Task: estimate the r2SCAN ΔSCF on r2SCAN+rVV10 geometries result for an F atom (bonded to Si of the surface; one of 3 alike) of reacted ClF3 (split into Cl (on Si) and 3 × F (on Si)) on clean NiSi(010) (Pnma setting, b the shortest axis) (surface coverage 0.89 nm⁻²) (remark: its lab check passed, but had no case like this; the thin slab distorts; the surface is metastable, as it has a lower form; other products may be lower).
Answer: E$_{B}$(F 1s) (E$_{F}$ = 0, calibrated to one experimental line) 684.83 eV

Q: What does PBEsol ΔSCF on r2SCAN+rVV10 geometries give for a surface F atom (bonded to Al; 0.4 Å above the adsorbate-free surface's top heavy atom) beside intact adsorbed ClF3 on amorphous Al$_{2}$O$_{3}$ with a surface fluorine density of 7.2 nm⁻² (surface coverage 0.90 nm⁻²) (remark: its lab check passed, but had no case like this; one small patch, and a learned potential made the glass; the surface is metastable, as it has a lower form; partly dissociated, with a bond stretched by over 18%; a bond of the surface opens)?
A: The F 1s BE (vs. E$_{vac}$ of the adsorbate-free surface, one-point calibration to experiment) is 692.15 eV.

Task: estimate the PBEsol ΔSCF on r2SCAN+rVV10 geometries result for an F atom (bonded to Mo; F-Mo 1.84 Å; one of 2 alike) of intact adsorbed MoF6 on O-covered Mo(110) (0.50 ML, threefold sites, 2×1) (surface coverage 0.89 nm⁻²) (remark: its lab check passed, but had no case like this; partly dissociated, with a bond stretched by over 18%; at best metastable, as a reacted form is lower; a bond of the surface opens).
Answer: E$_{B}$(F 1s) (E$_{F}$ = 0, calibrated to one experimental line) 683.90 eV

Task: estimate the HSE06 ΔSCF on r2SCAN+rVV10 geometries result for an F atom (bonded to W; F-W 1.84 Å; one of 2 alike) of intact adsorbed WF6 on OH-terminated m-HfO$_{2}$($\bar{1}$11) (terminal OH: 2.3 nm⁻², bridging OH: 2.3 nm⁻²) (surface coverage 0.76 nm⁻²) (remark: its lab check passed, but had no case like this).
Answer: F 1s BE (vs. E$_{vac}$ of the adsorbate-free surface, one-point calibration to experiment) 690.39 eV

Task: estimate the HSE06 ΔSCF on r2SCAN+rVV10 geometries result for an F atom (bonded to Si, and to Si of the surface) of intact adsorbed SiMe3F on p(2×2) asymmetric-dimer reconstruction of clean Si(100) (surface coverage 0.85 nm⁻²) (remark: its lab check passed, but had no case like this; at best metastable, as a reacted form is lower).
Answer: F 1s BE (vs. E$_{vac}$ of the adsorbate-free surface, one-point calibration to experiment) 692.39 eV

Q: What does RPBE ΔSCF on r2SCAN+rVV10 geometries give for an F atom (in C4F5; bonded to C; F-C 1.31 Å) of reacted hexafluorobutadiene (split into F (on Ru) and C4F5 (on O and Ru)) on O(2×2)/Ru(0001) surface with hcp-site O at 1/4 ML coverage (surface coverage 0.99 nm⁻²) (remark: its lab check passed, but had no case like this; other products may be lower)?
A: The E$_{B}$(F 1s) (E$_{F}$ = 0, calibrated to one experimental line) is 686.69 eV.

Task: estimate the r2SCAN ΔSCF on r2SCAN+rVV10 geometries result for an F atom (bonded to Ga of the surface; F-surface Ga 1.76 Å) of reacted XeF2 (split into Xe (on Zn) and 2 × F (on Ga)) on clean amorphous InGaZnO$_{4}$ (surface coverage 0.86 nm⁻²) (remark: its lab check passed, but had no case like this; one small patch, and a learned potential made the glass; other products may be lower).
Answer: F 1s BE (vs. E$_{vac}$ of the adsorbate-free surface, one-point calibration to experiment) 690.33 eV

Q: What does r2SCAN ΔSCF on r2SCAN+rVV10 geometries give for an F atom (bonded to 3 Co of the surface) of the adsorbed product of the step MoF6 → MoF5* + F* on clean Co(0001) (surface coverage 1.19 nm⁻²) (remark: its lab check passed, but had no case like this; the product may have lower forms)?
A: The E$_{B}$(F 1s) (E$_{F}$ = 0, calibrated to one experimental line) is 683.73 eV.

Task: estimate the PBEsol ΔSCF on r2SCAN+rVV10 geometries result for a surface F atom (bonded to Al of the adsorbate; accepting an H bond from N; 0.8 Å above the adsorbate-free surface's top heavy atom) beside reacted AlMe3 (split into C2H6AlF (with F from the slab, with no bond to the surface) and CH3 (on Si)) on β-Si3N4(0001) with 6.0 F and 6.0 NH per nm² (surface coverage 0.67 nm⁻²) (remark: its lab check passed, but had no case like this; other products may be lower).
Answer: F 1s BE (vs. E$_{vac}$ of the adsorbate-free surface, one-point calibration to experiment) 690.67 eV

Task: estimate the r2SCAN ΔSCF on r2SCAN+rVV10 geometries result for an F atom (bonded to Si, and to Ti of the surface; one of 4 alike) of intact adsorbed SiF4 on bare TiN(100) (coverage 0.86 per nm²) (remark: its lab check passed, but had no case like this).
Answer: E$_{B}$(F 1s) (E$_{F}$ = 0, calibrated to one experimental line) 687.17 eV

Q: What does RPBE ΔSCF on r2SCAN+rVV10 geometries give for an F atom (in BF2; bonded to B; one of 2 alike) of reacted BF3 (split into BF2 (on Co) and F (on Si)) on uncovered (111) face of CoSi$_{2}$ with a terminal silicon–cobalt–silicon trilayer (surface coverage 0.91 nm⁻²) (remark: its lab check passed, but had no case like this; other products may be lower)?
A: The E$_{B}$(F 1s) (E$_{F}$ = 0, calibrated to one experimental line) is 685.44 eV.

Task: estimate the PBEsol ΔSCF on r2SCAN+rVV10 geometries result for an F atom (bonded to C; one of 3 alike) of intact adsorbed CF3 on clean Ir(111) (surface coverage 0.98 nm⁻²) (remark: its lab check passed, but had no case like this).
Answer: E$_{B}$(F 1s) (E$_{F}$ = 0, calibrated to one experimental line) 685.57 eV